| Formula | Symmetry | System | Theory | N(E) within ~0.2 eV of E_F [states/eV per atom] | ΔE vs. the undeformed cell [meV per atom] | τ_shear [GPa] |
|---|---|---|---|---|---|---|
| Ir1 Pt3 | P4/mmm | strained +3.6% in shear between [100] and [001] | WC | 1.612 | 7.114 | 4.236 |